{"compound": "low-density a-InGaZnO₄ model with ρ = 5.53 g·cm⁻³", "system": "O atom (of a hydroxyl; neighbours Zn at 2.12 Å (which has 4 O), In at 2.17 Å (5 O), In at 2.21 Å (6 O); H at 0.986 Å; 0.99 Å from the defect) at interstitial H (charge +1; as a hydroxyl; nearest metals In at 2.5 Å, Zn at 2.6 Å, In at 2.6 Å, Zn at 2.7 Å and Ga at 2.9 Å)", "method": "LAK on r2SCAN geometries", "remark": "such values missed their lab check; a learned potential made the glass; includes a lasting rearrangement of the glass", "quadrupole coupling C_Q of ¹⁷O [MHz]": -4.95, "field-gradient asymmetry η": 0.38}